DFT results

compound & space group & case & functional & result \\
\hline
tetragonal Al$_{4}$Ti$_{2}$Sc & #139 & - & r2SCAN & resistivity at 300 K 28.9 μΩ cm \\
tetragonal barium dioxide & - & [001], [110] shear strain component = +1.5% & OFR2 & energy relative to the unstrained cell 0.349 meV/atom; shear stress 0.464 GPa \\